Computed values

Compound & Symmetry & Case & Functional & Result \\
\hline
CuCoTiO₄ & Imma, no. 74 & - & GGA-PBEsol & longest Ti–neighbour distance in the first coordination sphere 1.978 Å \\
Al₂AsSb & R3m, no. 160 & +2.4% biaxial strain in the (10-10) plane & GGA-PBE & unit-cell parameter c 21.27 Å; density 3.752 g cm⁻³; average nearest-neighbour interatomic distance 2.566 Å; shortest Sb–X distance (X in the first shell) 2.650 Å; longest Sb–neighbour distance in the first coordination sphere 2.740 Å; (101̄0) out-of-plane strain -1.439 % \\